First-principles data

Task: estimate the HSE06 with spin–orbit coupling result for holes in the valence band of rubidium tetraperoxoniobate (I-42m) (remark: The holes are so heavy that they may hop rather than move in bands, which the calculation assumes).
Answer: Seebeck coefficient at 900 K (doping 1e+18 per cm³) 830 μV/K, Seebeck coefficient at 900 K (doping 1e+19 per cm³) 632 μV/K, Seebeck coefficient at 900 K (doping 1e+20 per cm³) 433 μV/K and Seebeck coefficient at 900 K (doping 1e+21 per cm³) 234 μV/K

Q: What does r²SCAN with spin–orbit coupling give for holes in the valence band of Ba4 O9 Ta2 (P6$_3$/m) (remark: The holes are so heavy that they may hop rather than move in bands, which the calculation assumes)?
A: The Seebeck coefficient at 900 K (doping 1e+18 per cm³) is 834 μV/K, the Seebeck coefficient at 900 K (doping 1e+19 per cm³) is 635 μV/K, the Seebeck coefficient at 900 K (doping 1e+20 per cm³) is 437 μV/K and the Seebeck coefficient at 900 K (doping 1e+21 per cm³) is 238 μV/K.

Task: estimate the HSE06 with spin–orbit coupling result for holes in the valence band of Cl4 Na1 Sc1 (Pbcn) (remark: The holes are so heavy that they may hop rather than move in bands, which the calculation assumes).
Answer: Seebeck coefficient at 900 K (doping 1e+18 per cm³) 817 μV/K, Seebeck coefficient at 900 K (doping 1e+19 per cm³) 618 μV/K, Seebeck coefficient at 900 K (doping 1e+20 per cm³) 420 μV/K and Seebeck coefficient at 900 K (doping 1e+21 per cm³) 224 μV/K

Task: estimate the HSE06 with spin–orbit coupling result for holes in Na2PtH4 (I4/mmm).
Answer: Seebeck coefficient at 900 K (doping 1e+18 per cm³) 809 μV/K, Seebeck coefficient at 900 K (doping 1e+19 per cm³) 611 μV/K, Seebeck coefficient at 900 K (doping 1e+20 per cm³) 413 μV/K and Seebeck coefficient at 900 K (doping 1e+21 per cm³) 214 μV/K

Q: What does HSE06 with spin–orbit coupling give for holes in the valence band of P1 Rh1 Sb1 (P2$_1$/c)?
A: The Seebeck coefficient at 900 K (doping 1e+18 per cm³) is 283 μV/K, the Seebeck coefficient at 900 K (doping 1e+19 per cm³) is 452 μV/K, the Seebeck coefficient at 900 K (doping 1e+20 per cm³) is 290 μV/K and the Seebeck coefficient at 900 K (doping 1e+21 per cm³) is 125 μV/K.

Task: estimate the r²SCAN with spin–orbit coupling result for holes in the valence band of Bi1 Ca1 O6 Sb1 (P-31c).
Answer: Seebeck coefficient at 900 K (doping 1e+18 per cm³) 876 μV/K, Seebeck coefficient at 900 K (doping 1e+19 per cm³) 678 μV/K, Seebeck coefficient at 900 K (doping 1e+20 per cm³) 480 μV/K and Seebeck coefficient at 900 K (doping 1e+21 per cm³) 283 μV/K

Task: estimate the HSE06 with spin–orbit coupling result for electrons in Rb2AgAsS4 (P-1).
Answer: Seebeck coefficient at 900 K (doping 1e+18 per cm³) -629 μV/K, Seebeck coefficient at 900 K (doping 1e+19 per cm³) -432 μV/K, Seebeck coefficient at 900 K (doping 1e+20 per cm³) -247 μV/K and Seebeck coefficient at 900 K (doping 1e+21 per cm³) -104 μV/K

Task: estimate the r²SCAN with spin–orbit coupling result for holes in Zn2GeSiN4 (P21).
Answer: Seebeck coefficient at 900 K (doping 1e+18 per cm³) 852 μV/K, Seebeck coefficient at 900 K (doping 1e+19 per cm³) 654 μV/K, Seebeck coefficient at 900 K (doping 1e+20 per cm³) 455 μV/K and Seebeck coefficient at 900 K (doping 1e+21 per cm³) 259 μV/K

Task: estimate the HSE06 with spin–orbit coupling result for holes in the valence band of S1 Sc2 Si1 (R-3m).
Answer: Seebeck coefficient at 900 K (doping 1e+18 per cm³) -12 μV/K, Seebeck coefficient at 900 K (doping 1e+19 per cm³) -12 μV/K, Seebeck coefficient at 900 K (doping 1e+20 per cm³) -12 μV/K and Seebeck coefficient at 900 K (doping 1e+21 per cm³) -8 μV/K

Q: What does hybrid DFT (HSE06) give for holes in the valence band of cubic Rb$_2$KHoF$_6$ (remark: The holes are so heavy that they may hop rather than move in bands, which the calculation assumes)?
A: The Seebeck coefficient at 900 K (doping 1e+18 per cm³) is 952 μV/K, the Seebeck coefficient at 900 K (doping 1e+19 per cm³) is 753 μV/K, the Seebeck coefficient at 900 K (doping 1e+20 per cm³) is 555 μV/K and the Seebeck coefficient at 900 K (doping 1e+21 per cm³) is 356 μV/K.

Task: estimate the r²SCAN with spin–orbit coupling result for holes in TaSiAs (P4/nmm) (remark: The undoped crystal's own electrons and holes change the coefficient by 10 μV/K or more up to 10²¹ per cm³ at 300 K, up to 10²¹ at 600 K and up to 10²¹ at 900 K, and the second set's often at heavier doping and lower temperature too. Those values hang on the overlap, and on giving electrons and holes the same relaxation time. r2SCAN can close a real gap. HSE06 gives these bands no gap).
Answer: Seebeck coefficient at 900 K (doping 1e+18 per cm³) 0 μV/K, Seebeck coefficient at 900 K (doping 1e+19 per cm³) 0 μV/K, Seebeck coefficient at 900 K (doping 1e+20 per cm³) 1 μV/K and Seebeck coefficient at 900 K (doping 1e+21 per cm³) 13 μV/K

Task: estimate the r²SCAN with spin–orbit coupling result for holes in Pb3O4 (P42/mbc).
Answer: Seebeck coefficient at 900 K (doping 1e+18 per cm³) 756 μV/K, Seebeck coefficient at 900 K (doping 1e+19 per cm³) 560 μV/K, Seebeck coefficient at 900 K (doping 1e+20 per cm³) 361 μV/K and Seebeck coefficient at 900 K (doping 1e+21 per cm³) 162 μV/K